Calculated properties

r2SCAN+rVV10 predicts that a short-circuited Mo(110)/Hf0.5Zr0.5O2(001)/Mo(110) capacitor with a polar Pca2_1 film (8 cation planes thick, ordered alloy, bcc Mo strained to fit the film, abrupt single-domain model, polarization counted from cubic fluorite, with 1/6 O removed for each outermost cation at its top interface, polarized away from the top interface, at the interface that the polarization points toward) (remark: not checked against measurements; the film reconstructed here) has a number of contacts per unit area between film Zr and electrode Mo atoms of 15.1 per nm², a min. contact length (film Zr to electrode Mo) of 2.80 Å and an avg. contact length, film Zr to electrode Mo of 3.25 Å.